Formula & System & Functional & Remark & Result \\
\hline
α-cristobalite SiO2(101) with 4.9 single silanols per nm² & C atom (in a molecule with no bond to the surface; bonded to 2 H, O and C; one of 2 alike) of intact adsorbed SiHMe(OEt)2, coverage 0.61 per nm² & r²SCAN+rVV10 & - & minimum C–H bond length 1.09 Å; d$_{max}$(C–H) 1.10 Å; length of the C–O bond 1.45 Å; d_C-C 1.51 Å; height along the surface normal, measured from the adsorbate-free slab's topmost heavy atom 1.9 Å \\
a-HfO$_{2}$ (6.7 OH/nm²) & surface O atom (bonded to H and Hf, and to Hf of the adsorbate; donating an H bond to O; 1.4 Å below the adsorbate-free surface's top heavy atom) beside the adsorbed product of the step O-H* + O-HfCl3* → (O)2HfCl2* + HCl (earlier: HfCl4 binds at O-H and loses Cl as HCl), θ = 0.84 nm⁻² & r²SCAN+rVV10 & one small patch, and a learned potential made the glass; the product may have lower forms & length of the O–H bond 0.97 Å; length of the O–Hf bond 2.13 Å; bond length between surface O and adsorbate Hf 2.12 Å; H-bond distance between its own H and the accepting O atom 2.18 Å \\